DFT results

1. Ir1 Os3 Si4 (R3, no. 146): r2SCAN crystallographic density D_x 13.37 g/cc, energy above the lowest-energy combination of other phases 97 meV/atom, cohesive energy E_c 6.64 eV/atom, density of states at the Fermi level 0.42 per eV per atom
2. C15 TaCo₂: r2SCAN crystallographic density D_x 12.89 g/cc, cohesive energy E_c 5.91 eV/atom, density of states at the Fermi level 0.684 per eV per atom [experiment: TaCo2 (α, MgZn2 type, P63/mmc): density = 12.73 g/cm³ (X-ray density, X-ray diffraction)]
3. dreyerite (bismuth vanadate): r2SCANh E_form -2.10 eV/atom
4. B5 Ga1 Hf1 Mg1 Sc1 (P-3m1, no. 164): r2SCAN crystallographic density D_x 6.07 g/cc, energy above the lowest-energy combination of other phases 20 meV/atom, cohesive energy E_c 5.80 eV/atom, density of states at the Fermi level 0.16 per eV per atom
5. Zr3Ir (P4/mmm): r2SCAN crystallographic density D_x 9.52 g/cc, energy above the lowest-energy combination of other phases 105 meV/atom, cohesive energy E_c 6.52 eV/atom, density of states at the Fermi level 0.93 per eV per atom
6. Al2 S4 Sn1 (Pccn, no. 56): r2SCAN+rVV10 Wulff shape elongation 2, flatness of the crystal's equilibrium form 1.13, proportion of the equilibrium particle surface occupied by the dominant facet type 36 %, ⟨γ⟩_Wulff 0.30 J/m², formation energy at a particle size of 5 nm -0.959 eV/atom
7. Al1 C1 W2 (P6₃/mmc, no. 194), (10-10) face: r2SCAN work function Φ 4.34 eV
8. Mn1 N3 Ti2 (Cm, no. 8): r2SCAN crystallographic density D_x 5.29 g/cc, energy above the lowest-energy combination of other phases 56 meV/atom, cohesive energy E_c 5.94 eV/atom, density of states at the Fermi level 0.39 per eV per atom
9. Cd(NH₃)₄C₂O₄ (P-1, no. 2): r2SCAN+rVV10 crystallographic density D_x 2.21 g/cc, energy above the lowest-energy combination of other phases 33 meV/atom, cohesive energy E_c 3.95 eV/atom
10. H21 Li21 Pd16 (Pmmm, no. 47): r2SCAN atomic volume 10.7 Å^3/atom
11. Ba2 Ir1 Ni1 O6 (I4/mmm, no. 139): r2SCAN+U (remark: the crystal is unstable) ΔE for O₂ release 3.71 eV per molecule
12. Ba2 Bi1 O1 Rb1 (P4/mmm, no. 123): r2SCAN+rVV10 magnetic moment 0.00 μB per atom
13. MoN₂ (molybdenum dinitride) (P-6m2, no. 187), (10-12) face: r2SCAN (remark: may be polar) surface energy γ 2.49 J/m²
14. Bi1 Rb3 Se3 (P2₁3, no. 198): r2SCAN+rVV10 bulk elastic modulus 14 GPa
15. AgSi2P3 (Cc): r2SCAN atomic volume 19.4 Å^3/atom
16. Bi₂O₃ (bismuth oxide) (P2₁2₁2, no. 18): r2SCANh theoretical min. direct gap 3.33 eV, crystallographic density D_x 8.60 g/cc, energy above the lowest-energy combination of other phases 34 meV/atom [experiment: Bi2O3 (α (bismite), P21/c): density = 9.37 g/cm³ (calculated from unit cell, X-ray density); Bi2O3 (β, tetragonal, P-421c): band gap = 2.58 eV]